Simulation summary

| formula | system | functional | remark | result |
|---|---|---|---|---|
| Σ31 (651)[-111] symmetric tilt grain boundary in fcc Al | - | DFT (r2SCAN) | not checked against measurements | separation work 1.69 J m-2 |
| Σ13 (320)[001] symmetric tilt grain boundary in rutile SnO2 | - | hybrid DFT (HSE06) | not checked against measurements; may depend on the cell's size | separation work 1.03 J m-2 |
| Σ17 (530)[001] symmetric tilt grain boundary in β-Sn | - | RPBE | not checked against measurements; the work of separation may be too high; may depend on the cell's size; the boundary is a wide layer | separation work 0.46 J m-2 |
| Σ83 (735)[11-2] symmetric tilt grain boundary in diamond-cubic C | - | DFT (PBEsol) | not checked against measurements; the cut leaves faces that lie above the crystal's plain ones | separation work 8.02 J m-2 |
| rutile TiO₂ (201)[010] symmetric tilt grain boundary | - | DFT (PBEsol) | not checked against measurements; may depend on the cell's size | separation work 1.06 J m-2 |
| W/Cl/W sandwich with bcc (110) leads and an Cl coverage of 7 atoms/nm² | stacking from bottom to top, close-packed rows parallel | DFT (PBEsol) | the same calculation in r2SCAN missed its lab check; an idealized interface; a lower structure may exist | work of separation at the weakest cut 2.40 J m-2 |
| symmetric Σ17 (334) tilt boundary about [11̄0] in diamond-structured Si | - | DFT (PBEsol) | not checked against measurements; may depend on the cell's size | separation work 2.31 J m-2 |
| rock-salt TiN Σ17 (530)[001] symmetric tilt grain boundary | - | DFT (r2SCAN) | not checked against measurements | separation work 2.32 J m-2 |
| Mo/Cl/Mo sandwich with bcc (110) leads and an Cl coverage of 7.1 atoms/nm² | stacking from bottom to top, close-packed rows parallel | DFT (r2SCAN) | this method missed its lab check; an idealized interface | work of separation at the weakest cut 1.37 J m-2 |
| Σ7 (111) twist grain boundary in fluorite CoSi2 | - | DFT (r2SCAN) | not checked against measurements; may include another fault beside the boundary; a lower structure may exist | separation work 2.26 J m-2 |
| fcc Ag Σ67(337)/[11̄0] symmetric tilt GB | - | DFT (PBEsol) | not checked against measurements; a lower structure may exist; the work of separation may be too high; may not be converged; may depend on the cell's size | separation work 1.91 J m-2 |
| coincidence interface of Si-terminated NiSi2(111) with Ti-terminated TiN(111) | 7:12 surface unit cells, twist angle 10.9°, in-plane strain in TiN of -2.8% and -2.8% | DFT (PBEsol) | the same calculation in r2SCAN missed its lab check; an idealized interface; its electronic or magnetic state is unsure | work of separation W_sep without interfacial atom transfer 3.65 J m-2 |
| Ir2Si-terminated MnP-type IrSi(101) / 2.4 O atoms per nm² / Ir2Si-terminated MnP-type IrSi(101) junction | bottom-to-top order, close-packed directions parallel, both leads aligned | RPBE | the same calculation in r2SCAN missed its lab check; an idealized interface; the parted faces rebuild | work of separation at the weakest cut 2.62 J m-2 |
| WSi₂ (C11b), (116)[11̄0] symmetric tilt grain boundary | - | DFT (PBEsol) | not checked against measurements | separation work 4.66 J m-2 |
| the (50-54) twin boundary in WC-type TaN | - | DFT (PBEsol) | not checked against measurements; a lower structure may exist; the cut leaves faces that lie above the crystal's plain ones | separation work 4.47 J m-2 |
| 3.5 F atoms/nm² at the interface between MnP-type NiSi(010) and MnP-type NiSi(010) | stacking from bottom to top, close-packed rows parallel | DFT (PBEsol) | the same calculation in r2SCAN missed its lab check; an idealized interface; the parted faces rebuild | work of separation at the weakest cut 2.48 J m-2 |
| (101) twin interface in monoclinic ZrO₂ | - | DFT (PBEsol) | not checked against measurements; a lower structure may exist | separation work 2.69 J m-2 |
| the C11b MoSi2(110) / 2.8 F atoms per nm² / C11b MoSi2(110) junction | listed from the bottom up, close-packed rows parallel | DFT (r2SCAN) | this method missed its lab check; an idealized interface; the parted faces rebuild | work of separation at the weakest cut 3.05 J m-2 |
| Σ83 (119)[1-10] symmetric tilt grain boundary in rock-salt TiC | - | DFT (r2SCAN) | not checked against measurements; a lower structure may exist | separation work 2.34 J m-2 |
| (3̄11) twin interface in monoclinic HfO₂ | - | DFT (r2SCAN) | not checked against measurements | separation work 2.31 J m-2 |
| Σ49 (853)[-111] symmetric tilt grain boundary in fcc Ir | - | DFT (PBEsol) | not checked against measurements | separation work 4.84 J m-2 |
| Σ = 17 symmetrical [001] tilt boundary on the (410) plane in f.c.c. gold | - | RPBE | not checked against measurements | separation work 1.00 J m-2 |
| (213) twin boundary in θ-CuAl2 | - | DFT (r2SCAN) | not checked against measurements; may depend on the cell's size | separation work 2.24 J m-2 |
| (320)[001] Σ13 symmetric tilt GB in CsCl-structured IrAl | - | DFT (PBEsol) | not checked against measurements | separation work 3.21 J m-2 |